{"compound": "monoclinic HfO2", "space_group": "P21/c", "system": "Co on Hf's site, charge +2, spin 3/2, about C1 symmetry", "method": "HSE06", "remark": "a lower, rearranged state exists; the ground state is unsure", "net spin on all the Co atoms [electrons]": 1.09, "net spin on all the Hf atoms [electrons]": -0.04, "net spin on all the O atoms [electrons]": 1.95}